{"formula": "orthorhombic TiCoGe", "sg": "Pnma", "xc": "r2SCAN", "crystallographic density D_x [g/cm3]": 7.25, "formation energy with respect to competing phases [meV per atom]": 8, "cohesion energy [eV atom⁻¹]": 5.00, "DOS at E_F [per eV per atom]": 0.49}
{"formula": "tetragonal BaLuPt", "sg": "P4/nmm", "xc": "r2SCAN", "crystallographic density D_x [g/cm3]": 9.31, "formation energy with respect to competing phases [meV per atom]": 56, "cohesion energy [eV atom⁻¹]": 4.88, "DOS at E_F [per eV per atom]": 1.28}
{"formula": "CAN-type AlPO4 at 325 K and 3 bar", "case": "CF4 alone", "xc": "Our DFT code (PBE-D4)", "heat of adsorption (−ΔH_ads) [kJ mol⁻¹]": 35.4, "diffusion barrier [RT]": 0.170, "log₁₀[K_H/(mmol g⁻¹ bar⁻¹)]": 1.45}
{"formula": "cubic CsBaAs", "sg": "F-43m", "case": "(2 1 1) slab", "xc": "r2SCAN+rVV10", "remark": "may be polar", "surface energy γ [J/m^2]": 0.41}
{"formula": "ZrNb", "sg": "Pm-3m", "xc": "r2SCAN", "crystallographic density D_x [g/cm3]": 7.37, "formation energy with respect to competing phases [meV per atom]": 161, "cohesion energy [eV atom⁻¹]": 5.90, "DOS at E_F [per eV per atom]": 1.37}
{"formula": "lithium-doped SnSe with a dopant concentration of 10^20.2 cm⁻³, annealed at 275 °C after growth at 600 °C, an anion share of 1 and a hydrogen partial pressure of 10^−2.5 bar", "xc": "VASP (PBEsol with hybrid band edges)", "log₁₀ of the free-hole density n_h in cm⁻³": 20.19, "thermal ionisation energy of the acceptor [eV]": 0.00087, "log10 dopant solubility [cm^-3]": 20.03, "dopant chemical potential relative to saturation [eV]": 0.0695}
{"formula": "PtS-type PtO", "xc": "r2SCAN+rVV10", "magnetic moment [Bohr magnetons per atom]": 0.00}
{"formula": "Mg2AlTeI5", "sg": "Cm", "case": "(010) surface", "xc": "r2SCAN+rVV10", "surface energy γ [J/m^2]": 0.08}
{"formula": "HS–Si(O)–O–Si–NH2 dimers at +0.5% strain", "xc": "PBE", "strain and steric energy [eV per dimer]": 0.50, "ionization potential [eV]": 4.60}
{"formula": "ZrRhAs", "sg": "Pnma", "case": "(210) surface", "xc": "PET-MAD", "N2 dissociation TS energy from a machine-learning potential on structures it optimized [eV]": 2.09, "non-dissociative N2 adsorption energy for structures optimised and evaluated with a machine-learning interatomic potential [eV]": -0.58, "machine-learned force field (MLFF) energy of side-by-side N2 dissociation products at MLFF-optimized geometries [eV]": 0.13}
{"formula": "trigonal ZnNiF6", "sg": "P-31c", "xc": "r2SCAN+rVV10", "crystallographic density D_x [g/cm3]": 4.04, "formation energy with respect to competing phases [meV per atom]": 52, "cohesion energy [eV atom⁻¹]": 3.52}
{"formula": "tetragonal Cu2Be2Te3", "sg": "I-4m2", "xc": "HSE06+D3", "magnetic moment [Bohr magnetons per atom]": 0.00}
{"formula": "Bi2ThO4Cl2", "sg": "I4/mmm", "case": "(001) surface", "xc": "r2SCAN+rVV10", "E_vac − E_VBM (slab's XC functional) [eV]": 7.83, "EA (slab functional) [eV]": 5.14}
{"formula": "orthorhombic NaAlF4", "sg": "Cmcm", "case": "ion: Na, by: vacancy", "xc": "the learned potential PET-MAD (on structures that it relaxed and DFT didn't)", "vacancy-mediated Na migration barrier (MLIP) [eV]": 0.60}
{"formula": "cubic Sr2PdAu", "sg": "Fm-3m", "case": "(1 1 1) slab", "xc": "r2SCAN", "surface energy γ [J/m^2]": 0.64}
{"formula": "ZrTeSe", "sg": "F-43m", "xc": "r2SCAN+rVV10", "crystallographic density D_x [g/cm3]": 5.66, "formation energy with respect to competing phases [meV per atom]": 35, "cohesion energy [eV atom⁻¹]": 5.01, "DOS at E_F [per eV per atom]": 0.04}